First-principles data

Compound, Space group, System, Method, Remark, Result
substitutional N on the O site in amorphous Ga-Zn-O (Ga:Zn = 1:1), -, "at an O site originally bonded to Ga at 1.84 Å, Ga at 1.89 Å, Zn at 1.91 Å, Fermi level at the conduction band minimum, against ½N2 and ½O2", HISS, "a learned potential made the glass; not checked against measurements, and a related check on crystals missed; a single hole may be bound too weakly; one site in one model", energy of formation for charge state 0 4.34 eV
Ni(Me-amd) adsorbed on Al/Ni-terminated NiAl(110) precovered with 12.8 Al per nm², -, "0.94 nm² cell, Me-amd: N,N'-dimethylacetamidinate", RPBE//rev-vdW-DF2, the same calculation in rev-vdW-DF2 missed its lab check on clean surfaces, "formation energy taking Ni(s), CH4(g), NH3(g) and H2(g) as the reference states 3.58 eV; adsorption energy difference from the bare surface (positive if weaker) -1.97 eV"
substitutional F on the O site in amorphous In-Zn-O (In:Zn = 1:3), -, "at an O site originally bonded to Zn at 1.92 Å, Zn at 1.96 Å, Zn at 1.99 Å, Zn at 2.02 Å, Fermi level at the conduction band minimum, against ½F2 and ½O2", HISS, a learned potential made the glass; not checked against measurements; one site in one model; includes a lasting rearrangement of the glass, energy of formation for charge state +1 -1.41 eV; energy of formation for charge state -1 0.98 eV
orthorhombic TiSi2, "Fddd, No. 70", neutral Ti vacancy defect, optB86b-vdW on r2SCAN geometries, not checked against measurements, formation energy with μ_Ti = E_bulk(Ti) 3.96 eV